Simulation summary

DFT-r2SCAN predicts that the (110) surface plane of Cu₂HgSiTeS₃ (Cm) (terminated by a half layer of Hg over S, from the bulk band edges) has an electron affinity of 4.52 eV. DFT-r2SCAN gives the (101) surface plane of L10 VPt (terminated by VPt over VPt) an E_vac − EF of 4.71 eV. DFT-HSE06 predicts that the (001) surface plane of Zn₂GaPN₄ (I-4) (terminated by a half layer of N over ZnP, from the bulk band edges) has an electron affinity of 4.32 eV. DFT-r2SCAN gives the (10-11) surface of PbSb2O6-type CaSb2O6 (P-31m) (ending in O over O and Sb) a calculated surface electronic gap of 2.91 eV. DFT-r2SCAN gives the (001) surface plane of GdCo₂Si₂ (I4/mmm) (terminated by a half layer of Gd over Si) an on-site magnetic moment μ of the outermost Gd atoms of 7.13 μB. DFT-HSE06 gives N substituting for Te in kesterite Cu₂ZnGeTe₄ an acceptor level (0/-1) above Ev of 0.02 eV and an acceptor level (0/-1) below Ec of 0.53 eV. r²SCAN+rVV10 gives the (011) surface plane of AuP₁₀ (P-1) (terminated by P over 3 P) a surface energy σ of 0.16 J/m^2. r²SCAN with HSE06 band edges gives Mo substituting for vanadium in YVO₄ (I4₁/amd) (remark: further charges may be stable) a donor level (+1/0) above Ev of 3.51 eV and a donor level (+1/0) below Ec of 0.98 eV. DFT-r2SCAN predicts that the (101) surface plane of Mn₂Sb₃Te (Pm) (terminated by Sb over 2 Mn, Sb and Sb) has an E_vac − EF of 4.46 eV. DFT-HSE06 gives N substituting for O in orthorhombic Sc₂Mo₃O₁₂ (8d: 0.03, 0.32, 0.42) a triple donor level (+3/+2) above Ev of 0.90 eV, a triple donor level (+3/+2) below Ec of 4.24 eV, an acceptor level (0/-1) above Ev of 2.37 eV and an acceptor level (0/-1) below Ec of 2.77 eV. DFT-HSE06 predicts that the (010) surface plane of PdAuF₅ (P-1) (terminated by a half layer of Au over F, from the bulk band edges) has an ionisation energy of 7.84 eV. r²SCAN+rVV10 with HSE06 band edges gives interstitial H in Nb2PS10 (P21212) (remark: further charges may be stable) a transition level (+1/-1) above Ev of 0.37 eV and a transition level (+1/-1) below Ec of 1.99 eV. r²SCAN with HSE06 band edges gives an O antisite on the Te site in LaAgOTe (P4/nmm) (defect formation energy minimized over growth conditions) a formation energy with the Fermi level at midgap of 1.18 eV. DFT-HSE06 gives the (010) surface of Cd3SeS2 (Fdd2) (ending in Cd2SeS over Cd, from the bulk band edges) an electron affinity of 4.65 eV. r²SCAN with HSE06 band edges gives Sm substituting for Hf in Hf₂ON₂ (I4/mmm) (remark: further charges may be stable; 4f levels left out) an acceptor level (0/-1) above Ev of 0.10 eV and an acceptor level (0/-1) below Ec of 2.93 eV. r²SCAN+rVV10 predicts that the (001) surface plane of SeO₂ (P2₁2₁2₁) (terminated by O over Se) has a surface energy σ of 0.46 J/m^2. DFT-HSE06 gives a substitutional Pt atom next to a substitutional S atom in diamond cubic Si (remark: another spin is within 0.1 eV) a total magnetic moment in charge state 0 of 2 μB. DFT-r2SCAN predicts that Be substituting for Al next to H at an interstitial site in wurtzite AlN has a transition level (0/-2) above Ev of 3.81 eV. DFT-r2SCAN gives the (010) surface of Sr2MnReO6 (P21/c) (ending in O over O) a mean tensile surface stress (τ11 + τ22)/2 of 0.6 N/m. r²SCAN with HSE06 band edges predicts that Al substituting for Zn in BaZn₂(AsO₄)₂ (P2₁/c) (Wyckoff position 4e (0.08, 0.69, 0.06), at the chemical potential limit most favorable to the defect) has a formation energy with the Fermi level at midgap of -0.34 eV. DFT-r2SCAN gives the (101) surface plane of TiAl3-type Pd₃In (terminated by Pd over In) an E_vac − EF of 4.36 eV. DFT-HSE06 predicts that Ti substituting for Cd in wurtzite CdSe (P6₃mc) has a zero-phonon line (ZPL) for electron capture at q = +2 of 1.18 eV, a relaxation energy E_rel (electron capture, initial charge +2) of 0.40 eV, a mean phonon energy ħω for electron capture at q = +2 of 25 meV, a Huang–Rhys factor (lower bound) for electron capture in the +2 charge state of 15.8, a classical barrier for electron capture by multiphonon emission at a center of charge +2 of 0.38 eV and a PL peak position for radiative electron capture by the +2 charge state of 0.78 eV. r²SCAN with HSE06 band edges gives Si on Al's site in Al2CS (I-42d) (in the growth that favours it most) a defect formation energy at the valence band maximum (q = +1) of -0.87 eV and a defect formation energy at the valence band maximum (q = 0) of 1.61 eV. r²SCAN+rVV10 predicts that the (10-10) surface plane of wurtzite CdS (terminated by CdS over CdS) has a surface energy σ of 0.54 J/m^2.